First-principles data

Q: What does LDA give for wurtzite AlN alloyed with Ca and Si at 12.5% and 12.5% of the cation sites, respectively (stress-free, one quasi-random Al36Ca6Si6N48 cell) (remark: the same calculation in HSE06 missed its lab check)?
A: The computed band gap E<sub>g</sub> (counting any defect levels) is 2.6 eV.

Task: estimate the HSE06 on r2SCAN+rVV10 geometries result for tetragonal ZrO<sub>2</sub> (P42/nmc) with cation sites 12.5% occupied by Nb and 3.12% vacant as charge compensation (stress-free, one quasi-random Zr27Nb4O64 cell) (remark: not checked against measurements).
Answer: computed band gap E<sub>g</sub> (counting any defect levels) 4.7 eV

Q: What does HSE06 on r2SCAN+rVV10 geometries give for Ti-alloyed polar Pca2₁ HfO<sub>2</sub> with Ti on 6.25% of cation sites ((111) film at 0% biaxial strain, one quasi-random Hf30Ti2O64 cell, uniform polarization reversal through the tetragonal structure) (remark: the tetragonal structure is distorted)?
A: The computed band gap E<sub>g</sub> (at the transition state) is 5.0 eV.

Task: estimate the HSE06 on r2SCAN+rVV10 geometries result for tetragonal (P42/nmc) Hf<sub>0.5</sub>Zr<sub>0.5</sub>O<sub>2</sub>:Gd with Gd at a cation-site fraction of 12.5% and compensating V_O at an O-site fraction of 3.12% (clamped to the polar phase's (001) plane at +2% biaxial strain, in its own lowest orientation, one quasi-random Hf14Zr14Gd4O62 cell) (remark: not checked against measurements; the tetragonal cell is distorted, and is tetragonal only on average; 4f levels left out).
Answer: computed band gap E<sub>g</sub> (counting any defect levels) 5.6 eV